DFT results

Task: estimate the PBEsol on HSE06 geometries result for the tungsten-lithium pair (W_In–Li_Zn) in monoclinic GaInO4Zn in P2/m, #10 (Ga and Zn ordered in rows, charge 0, spin 1, on the In site with 6 O at a mean 2.19 Å, about C1 symmetry, nucleus: W with 6 O at 1.98 to 2.13 Å, part of the defect and with the most spin) (remark: transition-metal guests' couplings missed their lab check; sensitive to the k-mesh; rough, as it's sensitive to the k-mesh; the orbital term is left out, and may be large; the isotropic part lacks core polarization).
Answer: ¹⁸³W anisotropic HFCC (A∥ − A_iso)/2 14.9 MHz

Q: What does HSE06 give for the vacancy-tungsten pair (V_Hf–W_Hf) in HfO4Zr in Pc, #7 (polar orthorhombic phase, Hf and Zr in alternate (001) planes, charge -3, spin 1/2, about C1 symmetry, nucleus: W with 7 O at 1.82 to 2.32 Å, part of the defect and with the most spin) (remark: transition-metal guests' couplings missed their lab check; the orbital term is left out, and may be large; the isotropic part lacks core polarization; in a test radical the isotropic part was over 25% off the all-electron value)?
A: The ¹⁸³W anisotropic HFCC (A∥ − A_iso)/2 is 32.9 MHz.